Computed values

2H-SiC (space group P63mc), -1% uniaxial strain along [11-20] / DFT (PBEsol) / minimum optical phonon frequency ω_min at the Γ point (imaginary modes negative) 252.2 cm-1
WS2, two-dimensional structure, biaxially strained in plane by +2% / DFT (PBEsol) / theoretical Eg 1.50 eV
Ga2AlP3 (space group P3m1, no. 156), (0001) in-plane biaxial strain of +2.4%, no out-of-plane cell relaxation / DFT (PBEsol) / strain energy 14.75 meV atom⁻¹ / mean biaxial stress (tension positive) 4.615 GPa
MoHfP2 (space group P-3m1, no. 164) / r2SCAN meta-GGA / N(E) within ~0.2 eV of EF 0.387 states/eV per atom
SrCaHfIrO6 (space group I-4, no. 82) / DFT (PBEsol) / a-axis length 5.563 Å / cell length c 8.042 Å / density 7.932 g cm⁻³ / avg. NN distance rNN 2.101 Å
K2PdC2 (space group P-3m1, no. 164), in the Rb2PdC2 lattice / DFT (PBEsol) (remark: doubtful) / ε(0) 13.5
NiPd (space group Pm-3m) / revPBE / V/N 13.6 A^3/atom
MnPdNi6 (space group P4/mmm) / MACE-MPA-0 (machine-learned potential) / elastic tensor component C44 118.1 GPa / νH 0.292 / longitudinal sound velocity vl (polycrystalline) 5.776 km s⁻¹ / shear sound speed (polycrystalline) 3.128 km s⁻¹ / Debye temperature from elastic constants 456.8 K
ScN (space group P63/mmc, no. 194), pressure: 10 GPa / PET-OMAD-S (machine-learned potential) / minimum optical phonon frequency ω_min at the Γ point (imaginary modes negative) 283.9 cm-1
IrPt2Ni5Si8 (space group Pm, no. 6), (001) in-plane biaxial strain of -2.4% / DFT (PBEsol) / a-axis length 7.606 Å / unit cell dimension b 3.329 Å / cell length c 7.932 Å / density 9.131 g cm⁻³ / avg. NN distance rNN 2.282 Å / minimum first-shell distance around Ni 2.227 Å
R-phase BiFeO3 / DFT-LDA / theoretical Eg 1.11 eV
SnSSe, two-dimensional structure, uniaxially strained in-plane by +0.75%, normal to a shortest lattice vector / DFT-LDA / theoretical Eg 0.66 eV